First-principles data

elementary step RuO(CH3)F3* + * → RuOF3* + CH3* on Ru(0001) by r2SCAN+rVV10//rev-vdW-DF2 (remark: this method puts whole depositions too far uphill) → energy change of the surface reaction, each species adsorbed on its own -0.55 eV